Calculations on Ga₃AlPAs₃ (Pmm2) (under uniaxial strain of -1.5% in the [100] direction) with HSE yield a computed smallest direct gap of 1.846 eV, an energy relative to the unstrained cell of 2.110 meV/atom and a uniaxial stress, positive in tension of -1.966 GPa.

With PBEsol+DMFT, we obtain for Mn₂Co₃Al (Cmmm) (under uniaxial strain of -0.5% in the [001] direction) a largest lasting moment of a d shell in the paramagnet of 3.148 μB and a largest instantaneous moment of a d shell of 3.394 μB.

With SCAN, we obtain for an isolated sheet of InGa₂TeSe₂ (+3% in-plane uniaxial strain perpendicular to the shortest lattice vector, other dimensions fixed) a computed smallest direct gap of 1.381 eV.

Calculations on Nb₃MoN₄ (P-6m2) with rev-vdW-DF2 yield a density of states within about 0.2 eV of the Fermi level of 0.283 states/eV per atom.

Calculations on Ag₄In (R-3m) with DFT-LDA yield a volume of 17.3 Å³ per atom.

With r²SCAN, we obtain for NiPtBi3 (P21/m) (at 2 GPa) a lattice constant a of 7.557 Å, a lattice constant b of 4.012 Å, a lattice constant c of 7.591 Å, a density of 12.80 g/cm³, a mean distance to the nearest neighbour of 2.719 Å and a shortest distance from Pt to its first shell of neighbours of 2.796 Å.

Calculations on C₄H₁₀Se (P2₁) (under an applied pressure of 3 GPa) with rVV10 yield a hole mass (harmonic mean over directions) of 3.997 m_e.

Calculations on UWB₄ (Cmmm) with DFT-LDA yield a largest spin moment on one atom of 0.000 μB.

Calculations on FeGa3 (P42/mnm) (-1.5% uniaxial strain along [100]) with AM05 yield a computed band gap of 0.40 eV.

With GGA-PBEsol, we obtain for PbSn₂ZnTe₄ (P4mm) (under an applied pressure of 4 GPa) a density of states within about 0.2 eV of the Fermi level of 0.241 states/eV per atom.

Calculations on L12 ZrIr3 (Pm-3m) (at 2 GPa) with HSE yield a computed band gap of 0.00 eV.

With mBJ, we obtain for CS2 (Cmce) (at 2 GPa) a mean electron effective mass of 1.35 electron masses.

With r²SCAN, we obtain for Co₃Pt₄Cu₅ (P3m1) (under uniaxial strain of +1.5% in the [11-20] direction) a volume of 13.0 Å³ per atom.

With SCAN, we obtain for Cu₄Al₂InBS₈ (C2) ((001) in-plane biaxial strain of +0.5%) a hole mass (harmonic mean over directions) of 0.919 m_e.

Calculations on Ag5Zn3 (P4/mmm) with r²SCAN yield a density of states within about 0.2 eV of the Fermi level of 0.246 states/eV per atom.

Calculations on Co₂In₂SnSb (R3m) with r²SCAN yield an elastic constant C33 of 148.3 GPa, an elastic constant C44 of 48.20 GPa, a Poisson's ratio (Hill average) of 0.328, a longitudinal speed of sound in a polycrystal of 4.255 km/s, a transverse speed of sound in a polycrystal of 2.155 km/s and an elastic Debye temperature of 268.0 K.

With vdW-DF2, we obtain for Zr₅NbC₂As₂ (Amm2) a computed band gap of 0.00 eV.

With r²SCAN-L, we obtain for KNbO3 (Amm2) (+3% shear strain between [001] and [100]) (remark: doubtful: the cells may differ in a second way, such as a distortion that only some of them made, so their differences needn't come from the stated change) a mean electron effective mass of 0.59 electron masses.

With PBEsol+D3(BJ), we obtain for wurtzite CdSe (P6₃mc) ([11-20]–[0001] shear strain: +6.75%) a hole mass (harmonic mean over directions) of 0.191 m_e, an energy relative to the unstrained cell of 3.828 meV/atom and a shear stress of 0.664 GPa. In experiments on unstrained CdSe (P63mc), the hole mass is 0.6 m_e.

Calculations on CuHgAlSe3 (Cm) with HSE yield a mean distance from the Hg site to its 4 nearest neighbours of 2.670 Å.

Calculations on ZrTi₃Si₃Ge (Pm) ([100]–[010] shear strain: +3.6%) with HSE yield a density of states within about 0.2 eV of the Fermi level of 0.249 states/eV per atom.

Calculations on Fe₆PtPd (C2/m) (C2/m ordered phase) with HSE yield a computed band gap of 0.00 eV.

Calculations on ScRuIn₅ (P4/mmm) with GGA-PBEsol yield a volume of 21.4 Å³ per atom.

Calculations on EuNiGa₆ (P4/mmm) with r²SCAN yield a bulk modulus of 81 GPa.